formula & space group & case & theory & remark & result \\
\hline
tantalum heminitride (Ta$_2$N) & P6$_3$/mmc & - & PBE & - & electronic density of states near the Fermi level (within about 0.2 eV) 0.508 states/eV per atom \\
Al$_3$Ni$_2$ & R$\bar{3}$m & +2% (11$\bar{2}$0) biaxial strain & LDA & - & electronic density of states near the Fermi level (within about 0.2 eV) 0.642 states/eV per atom \\
MnCuCd$_2$ & P4/mmm & -1.2% (001) biaxial strain & PBE & - & electronic density of states near the Fermi level (within about 0.2 eV) 0.620 states/eV per atom; spin polarization near the Fermi level -50.03 %; maximum site-projected spin moment 3.724 μ_B; half-trace of the in-plane stress tensor (compression negative) -0.203 GPa \\
La$_2$CoTiS$_6$ & P4/mmm & - & WC & doubtful & electronic density of states near the Fermi level (within about 0.2 eV) 0.240 states/eV per atom \\
PdNi$_3$Ge$_4$ & Pm & - & optB86b-vdW & - & electronic density of states near the Fermi level (within about 0.2 eV) 0.287 states/eV per atom \\
NbMoSe4 & - & sheet, -1.6% biaxial strain in its plane & PBEsol & - & electronic density of states near the Fermi level (within about 0.2 eV) 0.724 states/eV per atom; strain energy per atom 6.400 meV/atom; avg. in-plane σ$_{2D}$ (tension > 0) -1.797 N/m \\
In$_2$SbI & P$\bar{6}$m2 & - & rev-vdW-DF2 & - & electronic density of states near the Fermi level (within about 0.2 eV) 0.388 states/eV per atom \\
NbMo$_3$C$_2$N$_2$ & P3m1 & uniaxial [11$\bar{2}$0] strain of +1.6% & r2SCAN & - & electronic density of states near the Fermi level (within about 0.2 eV) 0.321 states/eV per atom \\
CdSiSeTe$_2$ & - & 2D sheet, uniaxially strained in-plane by -0.5%, normal to a shortest lattice vector & PBEsol & doubtful & electronic density of states near the Fermi level (within about 0.2 eV) 0.359 states/eV per atom \\
WReS$_3$Se & P3m1 & - & LDA & - & electronic density of states near the Fermi level (within about 0.2 eV) 0.534 states/eV per atom; spin polarization near the Fermi level 6.09 %; maximum site-projected spin moment 0.317 μ_B \\
FePtSb & P$\bar{6}$2m & pressurized to 4 GPa & vdW-DF & - & electronic density of states near the Fermi level (within about 0.2 eV) 1.110 states/eV per atom; spin polarization near the Fermi level -57.94 %; maximum site-projected spin moment 2.613 μ_B \\
SiTiN$_2$F$_2$ & Cmmm & - & LDA & - & electronic density of states near the Fermi level (within about 0.2 eV) 0.411 states/eV per atom \\